DFT results

We ran rev-vdW-DF2 on 1,3-cyclohexadiene on the Ru(0001) surface with 4.9 C2H5/nm² preadsorbed (1.02 nm² cell, chd: 1,3-cyclohexadiene) (remark: this method missed its lab check on clean surfaces; the layer has a lower arrangement that the search missed; the search may have missed a lower arrangement of the layer) and found that its binding energy to the surface (negative if bound) is -0.80 eV and its E_ads − E_ads(clean surface), positive if weaker is 1.67 eV.